amorphous Al2O3 capacitor with Mo(110) electrodes and 6.2 excess O atoms per nm², Al atom (bonded to 4 O at 1.78 to 1.90 Å and 1 Mo at 3.14 Å; 2.2 Å from the defect's centre; 2.4 Å into the amorphous Al2O3 from the electrode's outer plane) at an O vacancy (1.2 Å outside the electrode's outer plane) in a stack
functional: LAK ΔSCF on r2SCAN geometries
remark: atoms' shifts narrowly missed their lab check; one small model of the interface; the stack has a lower, rebuilt form; the oxide's binding energies are probably too high
Al 2p BE (vs. E_F, calibrated to one measured line): 74.26 eV

layer of SiO2 on top of Si3N4, added Al atom (bonded to 3 N at 1.84 to 1.91 Å; 2.1 Å into the amorphous Si3N4 from the interface) at a Si dangling bond (backed by three N) with Al in place of the Si (charge -1; spin moment 1 μB; 2.1 Å into the amorphous Si3N4 from the interface) in a stack
functional: HSE06 ΔSCF
remark: atoms' shifts narrowly missed their lab check; one small model of the interface; the mean of any spin-split line
Al 2p core-level binding energy referenced to the a-Si3N4 VBM (calibrated against one experimental line): 70.96 eV